First-principles data

amorphous SiC:H with a hydrogen content of 42 at.% (simulation cell Si40C44H60), reaction Si-C + H2O → Si-OH + H-C of one molecule with one Si-C bond, at one 1.86 Å bond picked as typical, with the attacked Si bonded to 1 H and 3 C, and the leaving C to 4 Si at angles of 95°, 104° and 109° to the bond, with the molecule beside it, before it reacts by r2SCAN+rVV10 (remark: the glass is a bond-switching model) -> distance from the attacked Si to the leaving C 1.86 Å, distance from the attacked Si to the molecule's O 4.43 Å, distance from the molecule's O to the transferred H 0.97 Å, distance from the leaving C to the transferred H 3.89 Å